Simulation summary

Within HSE06 (relaxed in HSE06) + transition-state theory with r2SCAN prefactors, an O vacancy holding two H in amorphous In-Ga-Zn oxide (In:Ga:Zn = 1:3:2) (mean over sites) (remark: a learned potential made the glass; not checked against measurements) is found to have a log10 hop frequency per second over the lowest barrier taking two H bonded to metals to one H bonded to a metal plus a hydroxyl, charge 0, 100 °C of -4.8, a log10 hop frequency per second over the lowest barrier taking two H bonded to metals to one H bonded to a metal plus a hydroxyl, charge 0, 250 °C of 0.5 and a log10 hop frequency per second over the lowest barrier taking two H bonded to metals to one H bonded to a metal plus a hydroxyl, charge 0, 400 °C of 3.5.

Within HISS + transition-state theory with r2SCAN prefactors, an O vacancy binding two H atoms in amorphous In-Ga-Zn-O (In:Ga:Zn = 2:1:2) (mean over sites) (remark: a learned potential made the glass; not checked against measurements; a larger cell would probably lower r2SCAN's barrier at some sites) is found to have a log10 of the lowest-barrier hop rate per second, two H on metals → H2, charge 0, 100 °C of -10.3, a log10 of the lowest-barrier hop rate per second, two H on metals → H2, charge 0, 250 °C of -3.5 and a log10 of the lowest-barrier hop rate per second, two H on metals → H2, charge 0, 400 °C of 0.3.

Within HISS + transition-state theory with r2SCAN prefactors, an O vacancy in amorphous In-Ga-Zn oxide (In:Ga:Zn = 3:1:2) (mean over sites) (remark: a learned potential made the glass; not checked against measurements) is found to have a log10 rate constant (s⁻¹) at 100 °C for the lowest-barrier vacancy migration step, q = +2 of 3.2, a log10 rate constant (s⁻¹) at 250 °C for the lowest-barrier vacancy migration step, q = +2 of 6.0 and a log10 rate constant (s⁻¹) at 400 °C for the lowest-barrier vacancy migration step, q = +2 of 7.5.

molecular H2 at an interstitial site in a-Ga-Zn-O (Ga:Zn atomic ratio 5:1) (mean over sites beside voids) was studied in r2SCAN + transition-state theory (remark: a learned potential made the glass; not checked against measurements), where its decimal logarithm of the per-second rate of the lowest-barrier step from H2 to a metal-bonded H plus a hydroxyl group at 100 °C, charge 0 equals 0.6, its decimal logarithm of the per-second rate of the lowest-barrier step from H2 to a metal-bonded H plus a hydroxyl group at 250 °C, charge 0 equals 3.9 and its decimal logarithm of the per-second rate of the lowest-barrier step from H2 to a metal-bonded H plus a hydroxyl group at 400 °C, charge 0 equals 5.6.

an O vacancy holding two H in amorphous In-Ga-Zn oxide (In:Ga:Zn = 3:1:1) (mean over sites) was studied in HISS + transition-state theory with r2SCAN prefactors (remark: a learned potential made the glass; not checked against measurements), where its log10 k_hop(100 °C) in s⁻¹, minimum-E_a H migration between metal cations, defect charge 0 equals 3.5, its log10 k_hop(250 °C) in s⁻¹, minimum-E_a H migration between metal cations, defect charge 0 equals 6.2 and its log10 k_hop(400 °C) in s⁻¹, minimum-E_a H migration between metal cations, defect charge 0 equals 7.7.

Within HISS + transition-state theory with r2SCAN prefactors, an interstitial H2 molecule in amorphous InGaZnO4 of low density (5.24 g/cm³) (mean over sites beside voids) (remark: a learned potential made the glass; not checked against measurements) is found to have a decimal logarithm of the per-second rate of the lowest-barrier step from H2 to a metal-bonded H plus a hydroxyl group at 100 °C, charge 0 of 3.3, a decimal logarithm of the per-second rate of the lowest-barrier step from H2 to a metal-bonded H plus a hydroxyl group at 250 °C, charge 0 of 5.4 and a decimal logarithm of the per-second rate of the lowest-barrier step from H2 to a metal-bonded H plus a hydroxyl group at 400 °C, charge 0 of 6.6.

H at an interstitial site in amorphous In-Zn oxide (In:Zn = 1:1 at. ratio) (mean over sites) was studied in DD-PBE0 + transition-state theory with r2SCAN prefactors (remark: a learned potential made the glass; not checked against measurements; only 6 of 28 sites gave a value; in r2SCAN it would probably ionise first at some sites; a larger cell would probably lower r2SCAN's barrier at most sites), where its log₁₀ Γ (Γ in s⁻¹), minimum-barrier hop from metal-bonded H to hydroxyl, charge -1, T = 100 °C equals 2.1, its log₁₀ Γ (Γ in s⁻¹), minimum-barrier hop from metal-bonded H to hydroxyl, charge -1, T = 250 °C equals 5.2 and its log₁₀ Γ (Γ in s⁻¹), minimum-barrier hop from metal-bonded H to hydroxyl, charge -1, T = 400 °C equals 7.0.

Within DD-PBE0 + transition-state theory with r2SCAN prefactors, molecular H2 at an interstitial site in a-In-Ga-O (In:Ga atomic ratio 3:1) (mean over sites beside voids) (remark: a learned potential made the glass; not checked against measurements) is found to have a lg of the lowest-barrier H2 hop rate in s⁻¹ at 100 °C and charge 0 of 2.1, a lg of the lowest-barrier H2 hop rate in s⁻¹ at 250 °C and charge 0 of 5.1 and a lg of the lowest-barrier H2 hop rate in s⁻¹ at 400 °C and charge 0 of 6.7.